Simulation summary

β-gallium(III) oxide in C2/m, defect pair of an O-site vacancy and an O-site vacancy, on the O site with 3 Ga neighbours at a mean 1.91 Å and the O site with 3 Ga neighbours at a mean 1.87 Å, net spin 1 μB at charge +3 and 0 μB at charge +2, in a metastable form at charge +3 / DD-r²SCAN (remark: one charge is never the lowest (negative U); the pair isn't bound at some charges; such values missed their lab check) / vertical emission energy for radiative electron capture at charge state +3 2.27 eV / vertical optical ionization energy, electron to the conduction band, initial charge state +2 5.33 eV
elementary step *Al(CH3CH(CH2)CH3)(Me-amd) → *Al(CH3CH(CH2)CH3) + *Me-amd on the Al/Rh termination of RhAl(110), Me-amd: N,N'-dimethylacetamidinate / r²SCAN+rVV10//rev-vdW-DF2 (remark: the same calculation in rev-vdW-DF2 missed its lab check; DFT didn't follow the whole path) / Ea from the adsorbed reactant 0.49 eV
isolated neutral Al–Pt atom pair, lowest electronic state found, spin-unrestricted / scalar-relativistic Hartree-Fock (remark: unlike r2SCAN's) / net number of unpaired spins at a separation of 0.25 Å 3
interstitial O at the coincidence interface of Si-terminated CoSi2(111) with two sheets of graphene, one solute atom per 1.10 nm², matched at 3:7 surface cells, rotated by 10.9°, graphene strained by 0.1% and 0.1% / r²SCAN+rVV10 (remark: the same calculation in r2SCAN missed its lab check; an idealized interface, with no sites tried inside the graphene) / Rice-Wang strengthening energy per solute atom (negative if embrittling) with the solute on the graphene fracture surface 3.56 eV / change in the work of separation per area (solute on the graphene fracture surface) 0.52 J/m²
the reaction Al(CH3CH(CH2)CH3)3* → Al(CH3CH(CH2)CH3)2* + CH3CH(CH2)CH3* on Al-terminated θ-CuAl2(001) precovered with 21.9 Cu per nm², 1.83 nm² cell / r²SCAN+rVV10//rev-vdW-DF2 (remark: the same calculation in rev-vdW-DF2 missed its lab check on clean surfaces' barriers; the layer has a lower arrangement that the search missed; the layer is metastable) / Ea from the adsorbed reactant 0.19 eV / Ea,app (from the gas-phase reactant) -2.66 eV
ZnInGaO4 in R3m, Y on Zn's site, ordered model, charge +1, no free-carrier scattering, 1e20 defects/cm³ / PBEsol (partly with r²SCAN force constants) + T-matrix and Boltzmann transport (remark: the same calculation in r2SCAN missed its lab check on dopants that give free carriers; the defect's scattering is probably a little low; the real, disordered material conducts heat much less well) / mean phonon relaxation rate due to defect scattering at 0.5 THz 0.039 ns⁻¹ / mean phonon relaxation rate due to defect scattering at 1 THz 0.59 ns⁻¹ / mean phonon relaxation rate due to defect scattering at 1.5 THz 5.5 ns⁻¹ / mean phonon relaxation rate due to defect scattering at 2 THz 20 ns⁻¹ / mean phonon relaxation rate due to defect scattering at 3 THz 62 ns⁻¹ / mean phonon relaxation rate due to defect scattering at 4 THz 21 ns⁻¹
elementary step HCHO* + * → HCO* + H* on Mo(111) / rev-vdW-DF2 (remark: this method missed its lab check) / Ea from the adsorbed reactant 0.55 eV / Ea,app (from the gas-phase reactant) -1.65 eV
amorphous indium gallium zinc oxide with an atomic ratio of In:Ga:Zn = 1:3:6, O atom (bonded to 1 Ga and 2 Zn; to 2 Ga and 1 Zn without the defect; 3.68 Å from the defect) at interstitial H (charge +1; as a hydroxyl; nearest metals Ga at 2.4 Å, Zn at 2.4 Å, Zn at 2.6 Å, Ga at 3.2 Å and Zn at 3.4 Å) / HSE06 on r²SCAN geometries (remark: such values missed their lab check; a learned potential made the glass) / ¹⁷O quadrupolar coupling constant C_Q -3.06 MHz
elementary step CH3CH* + * → CH3C* + H* on Co(0001) / harmonic transition-state theory on optB88-vdW//rev-vdW-DF2 (remark: the same calculation in rev-vdW-DF2 missed its lab check on barriers) / log10 of the forward rate constant in s⁻¹ at 200 °C 12.6 / log10 of the forward rate constant in s⁻¹ at 300 °C 12.7 / log10 of the forward rate constant in s⁻¹ at 400 °C 12.8 / log10 of the reverse rate constant in s⁻¹ at 300 °C, per site at unit coverages 6.8
CaF2-type PtGa2 / r²SCAN + SOC + Boltzmann transport (remark: the same calculation in r2SCAN missed its lab check; the phonons aren't converged) / intrinsic (phonon-limited) resistivity ρ at 295 K 11.6 μΩ cm / intrinsic (phonon-limited) resistivity ρ at 373 K 14.8 μΩ cm / intrinsic (phonon-limited) resistivity ρ at 673 K 26.9 μΩ cm
an isolated pair of neutral Na and Cs atoms, lowest electronic state found, spin-unrestricted / scalar-relativistic r²SCAN (remark: the basis may hold a barely bound electron too tightly) / ⟨S^2⟩ at 0.35 Å separation 0.00
gaseous RuI2(CO)4, name: tetracarbonyldiiodoruthenium / r²SCAN-D4//ωB97X-D3(BJ) (remark: not checked against measurements; probably a little low, as the bonds to iodine come out too short) / EA_vert 1.16 eV / anion VDE (anion is a weakly bound complex of fragments) 3.09 eV